- Sn2ZnO3 (space group P21/m): SevenNet-l3i5 (machine-learned potential) wavenumber of the lowest-lying optical phonon at the Brillouin zone centre (negative if imaginary) -41.24 cm⁻¹
- ZrCu2Ge (space group P63/mmc): GGA-PBEsol electronic DOS in a window of about ±0.2 eV centered on the Fermi energy 0.172 states/eV per atom, G_Hill 53.64 GPa, Hill Young's modulus EH 143.4 GPa, C11 218.8 GPa, C12 155.5 GPa, C13 83.32 GPa
- MgHg2S3 (space group Cc), +3.6% uniaxial strain along [010], other dimensions held: r²SCAN strain energy 8.544 meV atom⁻¹, uniaxial tensile stress (negative in compression) 3.015 GPa
- Ba2OsH6 (space group Fm-3m): HSE calculated minimum vertical band gap 3.392 eV
- TlAlPAs (space group Cm), cell parameters taken from InAlPAs: HISS+SOC calculated minimum vertical band gap 1.348 eV
- ordered In0.4Ga0.6N (space group Imm2): GFN1-xTB (tight binding) G_Hill 42.83 GPa, Hill Young's modulus EH 110.8 GPa, νH 0.294, empirically predicted hardness HV 6.468 GPa, polycrystalline longitudinal sound velocity 5.008 km/s, S-wave velocity of the polycrystalline material 2.705 km/s
- ordered Ge0.125Si0.875 (space group P3m1), biaxially strained by -0.5% in the (10-10) plane: r²SCAN strain energy 0.737 meV atom⁻¹, mean in-plane normal stress in the tension-positive convention -1.138 GPa
- Fe5Al4Si (space group P4/mmm), -3% biaxial strain in the (110) plane: GGA-PBEsol cell volume per atom 11 Å^3/atom
- CaMgPb (space group P4/nmm), external pressure of 2 GPa: GGA-PBEsol electronic DOS in a window of about ±0.2 eV centered on the Fermi energy 0.207 states/eV per atom
- ordered Cd0.5Hg0.5Te (space group P-4m2), 3/3 SL: GGA-PBEsol isotropic average of the lattice thermal conductivity tensor at 300 K 1.595 W m-1 K-1, 300 K lattice thermal conductivity (LTC) transverse to the c axis 1.712 W m-1 K-1, average lattice thermal conductivity of the isotopically pure crystal at 300 K 1.604 W m-1 K-1
- cubic Na3Sb, under uniaxial strain of -0.5% in the [001] direction: vdW-DF-cx strain energy 0.029 meV atom⁻¹, uniaxial tensile stress (negative in compression) -0.067 GPa
- AuC4N3 (space group Ima2): GAM (remark: doubtful) conduction-band effective mass 2.96 m0